{"compound": "trigonal VMo2Se2Te4", "space_group": "P3m1", "system": "+2% equibiaxial strain in (0001)", "method": "rev-vdW-DF2", "magnetic moment per atom [μB/atom]": 0.10}
{"compound": "tetragonal Al5NiCo2", "space_group": "I4mm", "system": "[100] axis strained by +2.4%, remaining dimensions unchanged", "method": "LDA", "calculated VBM–CBM gap [eV]": 0.00}
{"compound": "orthorhombic Pd2AgY3Si2Ge", "space_group": "Amm2", "system": "[100] axis strained uniaxially by +2%", "method": "OFR2", "DOS near EF (about ±0.2 eV) [states/eV per atom]": 0.567}
{"compound": "tetragonal Ni4PdMnFe2", "space_group": "P4/mmm", "method": "LDA", "remark": "without LO-TO splitting", "ω_max(Γ) [cm⁻¹]": 288}
{"compound": "cubic AlHf7N2", "space_group": "Fm-3m", "system": "constrained to the Ti7AlN2 lattice", "method": "BEEF-vdW", "compression modulus [GPa]": 337}
{"compound": "rhombohedral Hg2SnMg2S5", "space_group": "R3m", "system": "at a pressure of 8 GPa", "method": "r2SCAN", "relative volume change [%]": -8.483}
{"compound": "monoclinic C6H10Se6", "space_group": "C2", "system": "at a pressure of 6 GPa", "method": "RS-DDH", "calculated VBM–CBM gap [eV]": 1.73}
{"compound": "trigonal InSb5Te9", "space_group": "P3m1", "method": "rVV10", "mean atomic volume [A^3/atom]": 33.9}
{"compound": "monoclinic Au2Ag3Pd5Mg2", "space_group": "Cm", "system": "at a pressure of 2.5 GPa", "method": "LAK", "DOS near EF (about ±0.4 eV) [states/eV per atom]": 0.314}
{"compound": "trigonal TiZr2S2Se4", "space_group": "P3m1", "system": "+2% equibiaxial strain in (0001), other strain components zero", "method": "HSEsol", "calculated lowest direct band-gap energy E_dir [eV]": 0.902}
{"compound": "H-type lanthanum pyrosilicate", "space_group": "P-1", "system": "[010] axis strained uniaxially by +1.6%", "method": "r2SCAN", "strain energy per atom [meV/atom]": 1.512, "σ_uniaxial (tensile > 0) [GPa]": 2.267}
{"compound": "trigonal MoWNbTe6", "space_group": "P3m1", "method": "rev-vdW-DF2", "E_form [eV/atom]": -0.18}
{"compound": "orthorhombic Y4SiGeTe2", "space_group": "Imma", "system": "Imma ordering, 46% unlike pairs", "method": "PBEsol", "E_form [eV/atom]": -1.20}
{"compound": "monoclinic SbTeSe4", "space_group": "C2", "method": "HSE06+D3(BJ)", "remark": "doubtful: it includes the strain energy of another functional's geometry", "ΔE vs. P2/m order [meV/atom]": 0.057}
{"compound": "orthorhombic VMgO3", "space_group": "Cmcm", "system": "-2% equibiaxial strain in (010)", "method": "r2SCAN", "magnetic moment per atom [μB/atom]": 0.20}
{"compound": "rhombohedral AlGa4N2As3", "space_group": "R3m", "system": "at a pressure of 5 GPa", "method": "PBEsol", "DOS near EF (about ±0.2 eV) [states/eV per atom]": 0.083}